Q: What does HSE06 give for O vacancy in α-Bi2O2(SeO3) (space group Aem2) (site 4a at 0 0 0.25) (remark: further charges may be stable)?
A: The transition level above valence band (+2/0) is 2.73 eV and the transition level below conduction band (+2/0) is 1.33 eV.

Q: What does r2SCAN+rVV10 with HSE06 band edges give for a selenium-on-sulfur antisite defect in ordered MgTe$_{0.25}$Se$_{0.5}$S$_{0.25}$ (space group P$\bar{4}$m2) (in the growth that favours it most) (remark: Its formation energy is below zero at every Fermi level, so either the crystal takes up this defect in bulk, or a competing phase that would limit it isn't listed)?
A: The formation energy with Fermi level at valence band top (charge 0) is -0.16 eV.

Q: What does r²SCAN give for a (1 0 $\bar{1}$)-oriented surface of B-type Er$_2$SiO$_5$ (O-terminated, with O and Er beneath, from the bulk band edges) (remark: 4f levels left out)?
A: The ionization potential is 7.52 eV.

Task: estimate the r²SCAN result for a (1 1 2)-oriented surface of Al1 F1 O4 Sr3 (space group I4/mcm) (terminated by half a plane of Sr$_4$O$_2$, with 2 O beneath, from the bulk band edges).
Answer: electron affinity -2.07 eV